Compound  Symmetry  System  Theory  Remark  Formation energy [eV]
MgInGaTe₄  I4̄  neutral Ga_{In}, 35-atom cell, from the pure elements  r²SCAN  -  0.18
Hf3Rh3Ni2B  P-62m  neutral Hf-on-Rh antisite, 27-atom cell, from the pure elements  r²SCAN  -  2.06
ordered MgS₀.₂₅Te₀.₇₅  Pmm2  neutral V_{Mg} (next to 4 Te), 32-atom cell, from the pure elements  r2SCAN+D3(BJ)-ATM  doubtful: it includes the strain energy of another functional's geometry  4.42
TiW₂MoAl₁₂  Pmm2  neutral Oᵢ, 32-atom cell, from the pure elements  LAK  doubtful: it includes the strain energy of another functional's geometry  -1.30
NbMo3Se6Te2  P3m1  neutral Te vacancy (site 2 of 2), 36-atom cell, from the pure elements  PET-OMAD-S (machine-learned potential)  doubtful: it includes the strain energy of another functional's geometry  2.41
Pd₂AsSe  P2₁/c  neutral V_{As}, 32-atom cell, from the pure elements  GGA-PBEsol  -  0.96
Na2PbMnBr6  R3  neutral Na vacancy (site 2 of 2), 30-atom cell, from the pure elements  HSE06  doubtful: it includes the strain energy of another functional's geometry  4.25
Ti₅In  P6̄2m  neutral In_{Ti} (next to 2 In and 10 Ti), 36-atom cell, In-rich  PET-OMAD-S (machine-learned potential)  -  -0.42
CaZn₃F₈  Cm  neutral V_{Zn} (site 1 of 3), 36-atom cell, from the pure elements  r2SCAN+D3(BJ)-ATM  -  8.65
KAcSeTe  R3m  neutral Ac_{K}, 28-atom cell, from the pure elements  r²SCAN  -  0.47
Ni5GeS2  I4/mmm  neutral Ge-on-S antisite, 32-atom cell, from the pure elements  rVV10  -  1.11
Cr₂GaSe₄  Fd3̄m  neutral V_{Ga}, 28-atom cell, from the pure elements  GGA-PBEsol  -  0.14